Ba2Pd9Sb3 (110) surface (C2/c, #15) by DFT-r2SCAN => surface energy 0.89 J/m²
CoCrO6Te (P21212, #18) by r2SCAN+U+rVV10 => formation energy -1.41 eV per atom
Gd4I5Si (C2/m, #12) by DFT-r2SCAN => net magnetic moment 0.00 μB per atom
GaKTe2 (Fdd2, #43) by DFT-r2SCAN => density 4.12 g/cm³, cohesive energy 2.87 eV/atom
CFe2La2Si2 (C2/m, #12) by DFT-r2SCAN => formation energy -0.51 eV per atom
Ag2O7P2Pb (P-1, #2) by DFT-r2SCAN => net magnetic moment 0.00 μB per atom
In24Al7BiP32 (P-43m) by r2SCANh => calculated band gap 1.30 eV
CoSSb (010) surface (Pca21, #29), no spin by r2SCAN+rVV10 => ionization potential 5.39 eV